{"compound": "solid In(C7H11N2)(Me)2 (C7H11N2 has SMILES CN(C)Cc1ccc[n-]1)", "system": "molecular crystal, space group P21/c, 4 formula units per primitive cell, hypothetical packing copied from the Al analogue", "method": "r²SCAN+rVV10//rev-vdW-DF2", "remark": "the same calculation in rev-vdW-DF2 missed its lab check on differences between like compounds; the real compound may be bridged, and far less volatile", "electronic energy change on sublimation (no vibrational terms) [kJ/mol]": 106.8, "sublimation enthalpy at 298 K from the static energy with a −2RT correction [kJ/mol]": 101.9}
{"compound": "TiO2/HfO2 superlattice (rutile phase, (110) stacking)", "system": "2 and 2 cation planes in turn, stress-free, space group P-1, the ideal rutile cell's axes a ≤ b", "method": "PBEsol on r²SCAN+rVV10 geometries", "remark": "not checked against measurements", "average Born effective charge of Ti along the a axis [e]": 5.01, "⟨Z*bb⟩ of Ti [e]": 4.90, "mean Z*cc(Ti) [e]": 6.75, "average Born effective charge of Hf along the a axis [e]": 5.80, "⟨Z*bb⟩ of Hf [e]": 5.85, "mean Z*cc(Hf) [e]": 6.20}
{"compound": "gaseous V(NMe2)2", "system": "name: bis(dimethylamido)vanadium", "method": "PBE0-D3(BJ)//ωB97X-D3(BJ)", "remark": "not checked against measurements; a ground state's spin is unsure", "electron affinity E(optimized neutral) − E(optimized anion) [eV]": 0.38, "E(neutral) − E(anion) at the anion's equilibrium geometry [eV]": 0.89}
{"compound": "slab model of the cubic HfO2 (110) surface (Fm-3m, free-standing, 7 cation layers)", "system": "bare, held to its symmetry", "method": "r²SCAN+rVV10", "remark": "the same calculation in HSE06 missed its lab check; keeps its phase only while its symmetry is held; the k-mesh can miss a band edge", "depth of the bulk valence band maximum below the average of the two surface vacuum levels [eV]": 5.59}
{"compound": "Co/Si-terminated CoSi(100) with adsorbed CH3C(CH)NC", "method": "rev-vdW-DF2", "minimum bond length from adsorbed-species carbon to surface cobalt [Å]": 1.79, "minimum bond length from adsorbed-species carbon to surface silicon [Å]": 1.88, "d_max(C-N) within the adsorbate [Å]": 1.40, "max. C-C bond length (adsorbate) [Å]": 1.51, "intramolecular C–H bond length of the adsorbed species [Å]": 1.10}
{"compound": "wurtzite GaN with Zn on 25% of the cation sites and Zr on 25% of the cation sites", "system": "stress-free, one quasi-random Ga24Zn12Zr12N48 cell", "method": "DFT-HSE06", "remark": "not checked against measurements", "kt² [%]": 15.7}
{"compound": "Si-I", "system": "pair made of the H interstitial and the N interstitial, charge 0, C1 symmetry, local vibrational mode: the 3rd highest of 4", "method": "HSE06 at r²SCAN's lattice", "remark": "the structure may be metastable in r2SCAN", "vibrational wavenumber in the harmonic approximation using a cell with 64 sites and a single k point [cm^-1]": 1079}
{"compound": "bare Mo(110)", "system": "dichlorobis(cyclopentadienyl)hafnium adsorbed, 1.12 nm² cell", "method": "optB88-vdW//r²SCAN+rVV10", "remark": "not checked against measurements", "adsorption energy of the intact molecule, negative when bound [eV]": -2.06}
{"compound": "reaction Ru(dmbd)(CO)3* → Ru(dmbd)(CO)2* + CO* on Ru(0001) precovered with 10.1 H per nm²", "system": "1.59 nm² cell, dmbd: 2,3-dimethylbutadiene", "method": "optB88-vdW//rev-vdW-DF2", "remark": "the same calculation in rev-vdW-DF2 missed its lab check on clean surfaces' barriers; the search may have missed a lower arrangement of the layer", "activation barrier relative to the adsorbed reactant [eV]": 0.17, "apparent activation barrier, referenced to the gas-phase reactant [eV]": -2.87, "change in transition-state energy from the clean surface, with both energies relative to the gas [eV]": 0.49}
{"compound": "amorphous indium gallium oxide with an atomic In:Ga ratio of 1:1", "system": "O atom (bonded to 2 In and 1 Ga; 2.73 Å from the defect) at an O vacancy (charge 0; the missing O was bonded to 2 In and 1 Ga; nearest metals In at 1.6 Å, In at 1.8 Å, Ga at 2.2 Å, Ga at 3.6 Å and Ga at 3.7 Å)", "method": "HSE06 on r²SCAN geometries", "remark": "such values missed their lab check; a learned potential made the glass", "¹⁷O quadrupole coupling C_Q (eQV_zz/h) [MHz]": 5.94}
{"compound": "tetragonal perovskite BaTiO3", "system": "substitutional Cu impurity at the Ba site, with the pure elements as reservoirs", "method": "r²SCAN with HSE06 band edges", "remark": "the perfect host is probably unstable at 0 K; not checked against measurements", "midgap formation energy [eV]": 6.49, "q minimizing the formation energy E_f(q) at EF = Eg/2 above the VBM [e]": 0.00}
{"compound": "aqueous cleavage of the Si-C bond of Si(OH)3-CH2Cl (a cluster model of a low-k film, as made or after a plasma) by F⁻", "system": "3 further explicit waters, etchant at 1 mol/L, associative path", "method": "PBE0-D3(BJ)/SMD//B3LYP-D4", "remark": "this method missed its lab check", "Gibbs free energy barrier at 25 °C (largest rise from the reactants or any preceding minimum) [kJ/mol]": 126.0, "common logarithm of the transition-state theory (TST) rate per bond per second in 1 molar etchant at 25 °C": -9.3}
{"compound": "free-standing (001) slab of monoclinic (P21/c) ZrO2 with 8 cation layers", "system": "with 2 H2O taken up on each face per 27 Å² cell", "method": "LDA on r²SCAN+rVV10 geometries", "remark": "the same calculation in r2SCAN+rVV10 missed its lab check", "specific surface energy (mean of both faces, relative to the crystal and free H2O at 0 K) [J/m2]": -0.4, "mean H2O uptake energy per molecule, relative to the adsorbate-free film (negative if downhill) [eV]": -1.872}
{"compound": "gas-phase ion-pair formation e⁻ + TeCl(OMe) → TeCl⁻ + OCH3⁺ (rearranged) + e⁻", "method": "PBE0-D3(BJ)//ωB97X-D3(BJ)", "remark": "not checked against measurements", "0 K thermochemical threshold energy [eV]": 7.17}
{"compound": "amorphous Ga2O3", "system": "H atom (of a hydroxyl; nearest O at 1.006 and 1.57 Å; its O has Ga at 1.84 Å (which has 4 O), Ga at 1.87 Å (5 O)) at interstitial H (charge +1; as a hydroxyl; nearest metals Ga at 2.3 Å, Ga at 2.4 Å, Ga at 2.4 Å, Ga at 2.8 Å and Ga at 3.0 Å)", "method": "LAK on r²SCAN geometries", "remark": "such values missed their lab check, which had only other elements; a learned potential made the glass", "²H quadrupole coupling constant C_Q [MHz]": 0.174, "asymmetry ηQ of the quadrupole coupling tensor": 0.12}
{"compound": "Ge(100)-(2×1), with one H on each dimer atom", "system": "etch step (*Ge)GeF3 + HCl(g) → *GeH + GeClF3(g) (HCl breaking the last Ge-Ge back bond; once the site has reacted with 2 HF), 1.28 nm² cell", "method": "RPBE//r²SCAN+rVV10", "remark": "not checked against measurements; a better way to the gas may need less; may include the relief of strain in an etched pit; other bonds change too", "energy required to desorb the volatile reaction product [eV]": -0.28}
{"compound": "SiMe3(OH) adsorbed on bare Rh(111)", "system": "coverage 1.01 per nm², intact", "method": "vdW-DF2", "min. d(O–Rh), adsorbate O to surface Rh [Å]": 2.37}
{"compound": "gas-phase reaction SnMe3(NMe2) → SnHMe3 + MeN=CH2", "method": "transition-state theory on ωB97M(2)//PBE0-D3(BJ)", "remark": "not checked against measurements", "log10 k_uni (s⁻¹) in the high-pressure limit at 200 °C": -15.8, "log10 k_uni (s⁻¹) in the high-pressure limit at 300 °C": -10.7, "log10 k_uni (s⁻¹) in the high-pressure limit at 400 °C": -7.1}
{"compound": "gas-phase dissociative electron attachment e⁻ + MgCl(OEt) → Mg(OEt) + Cl⁻", "method": "ωB97M-V//ωB97X-D3(BJ)", "remark": "not checked against measurements", "0 K thermochemical threshold energy [eV]": 1.29}
{"compound": "ionizing electron collision with gas-phase CF3CH=CHF that yields the CF3CHCH cation, a neutral F atom and 2 free electrons", "system": "parent molecule: (E)-1,3,3,3-tetrafluoropropene", "method": "CCSD(T)//ωB97X-D3(BJ)", "0 K thermochemical threshold energy [eV]": 14.60}
{"compound": "Pt(CH2CHCH2)2* → Pt(CH2CHCH2)* + CH2CHCH2* on Si-terminated PtSi(011) (lattice parameters b < a < c)", "method": "rev-vdW-DF2", "remark": "this method missed its lab check", "activation barrier relative to the adsorbed reactant [eV]": 0.56, "apparent activation barrier, referenced to the gas-phase reactant [eV]": -3.32}
{"compound": "CH3NH2(ads) → CH2NH2(ads) + H(ads) on Si-terminated Mo3Si(110)", "method": "r²SCAN+rVV10//rev-vdW-DF2", "remark": "not checked against measurements", "reaction energy E_rxn, non-interacting separate adsorbates [eV]": 0.40}
{"compound": "the gas-phase reaction TaF4(NHtBu) → TaF4 + NHtBu", "method": "a collision-limit estimate on CCSD(T)//PBE0-D3(BJ)", "remark": "not checked against measurements", "log10 of an upper bound on the high-pressure rate constant in s⁻¹ at 200 °C": -23.5, "log10 of an upper bound on the high-pressure rate constant in s⁻¹ at 300 °C": -15.8, "log10 of an upper bound on the high-pressure rate constant in s⁻¹ at 400 °C": -10.5}
{"compound": "ReCl4···HCl product complex formed by gas-phase abstraction from ReCl5 by atomic hydrogen", "system": "quartet", "method": "r²SCAN-D4//ωB97X-D3(BJ)", "remark": "not checked against measurements; strong spin-orbit coupling is left out", "H(298 K) − ΣH(free reactants, 298 K) [kJ/mol]": -181.6}
{"compound": "gaseous HfMe⁻", "system": "triplet, anion of: methylhafnium", "method": "B2GP-PLYP-D3(BJ)//ωB97X-D3(BJ)", "remark": "the singlet is spin-contaminated, so the true gap is probably about twice this; more diffuse functions might bind the anion more; the ion is at best metastable", "ΔE(triplet → singlet) excluding zero-point energy [eV]": 0.20}
{"compound": "complexation of aqueous TaO(OH)3(H2O)2 by C4H6O5 to form Ta(C4H4O5)(OH)3(H2O) plus 2 H2O", "system": "ligand, in any protonation state: L-malate", "method": "ωB97M-V/SMD//B3LYP-D4 with 12 explicit outer waters plus a DLPNO-CCSD(T) correction found without them", "remark": "not checked against measurements, and ωB97M-V/SMD's mean absolute error on binding constants is 1.8 log units", "log_10 K (25 °C)": 2.1}
{"compound": "sinoite (Si2ON2)", "system": "substitutional Mn impurity at the Si site", "method": "DFT-HSE06", "remark": "this method missed its lab check on levels", "zero-phonon line for hole capture in charge state -2 [eV]": 3.81, "dFC (hole capture, initial charge state -2) [eV]": 1.06, "⟨ħω⟩ (h⁺ capture, initial q = -2) [meV]": 93, "lower bound on the Huang–Rhys factor S for hole capture in charge state -2": 11.4, "ΔEb (classical, nonradiative hole capture, q = -2) [eV]": 1.80, "emission maximum assuming radiative hole capture by a center of charge -2 [eV]": 2.76}
{"compound": "RbTe2O6", "space_group": "Fd-3m", "system": "r2SCAN structure", "method": "r²SCAN + Boltzmann transport with a constant mean free path", "remark": "not checked against measurements; its Fermi surface is small, so slight doping could change this greatly", "three-axis average of the transverse orbital MR at a field-mean free path product of 100 T nm [%]": 8.7, "three-axis average of the transverse orbital MR at a field-mean free path product of 1000 T nm [%]": 290, "orbital LMR at B × MFP = 100 T nm (mean of three axes) [%]": 1.1, "orbital LMR at B × MFP = 1000 T nm (mean of three axes) [%]": 11}
{"compound": "dissociation of adsorbed HCl into adsorbed Cl and H on Al/Ni-terminated NiAl(110)", "method": "harmonic transition-state theory on r²SCAN+rVV10//rev-vdW-DF2", "remark": "the same calculation in rev-vdW-DF2 missed its lab check on barriers", "log10(kf/s⁻¹) at 200 °C": 11.8, "log10(kf/s⁻¹) at 300 °C": 11.9, "log10(kf/s⁻¹) at 400 °C": 12.0, "300 °C reverse rate constant per site at unit coverages, log10(k/s⁻¹)": 1.0, "common logarithm of the reaction probability per molecule striking the surface from the gas at 300 °C": -0.3}
{"compound": "AlH2Cl* → AlH2* + Cl* on Al/Co-terminated CoAl(110)", "method": "r²SCAN+rVV10//rev-vdW-DF2", "remark": "this method puts whole depositions too far uphill; the slab's lower magnetic state isn't used", "reaction energy E_rxn, non-interacting separate adsorbates [eV]": 0.54}
{"compound": "bixbyite In2O3", "space_group": "Ia-3", "system": "interstitial F next to interstitial F, charge -1, spin 1/2, about C1 symmetry", "method": "DD-PBE0 on HSE06 geometries", "total spin-up minus spin-down population of the F atoms [electrons]": 0.06, "total spin-up minus spin-down population of the In atoms [electrons]": -0.02, "total spin-up minus spin-down population of the O atoms [electrons]": 0.96}
{"compound": "β-Si3N4(0001) with NH2 and NH coverages of 6.0 and 6.0 nm⁻²", "system": "band of the Si-N stretch of NH2 bonded to Si (mixed with the motion of the slab's own bonds; one mode per cell) at the reacting site before the step N-H* + SiH3(NiPr2) → N-SiH3* + HNiPr2, 1.5 nm² cell", "method": "DFT-PBEsol", "remark": "not checked against measurements", "infrared intensity per cell for polarization perpendicular to the surface [km/mol]": 18}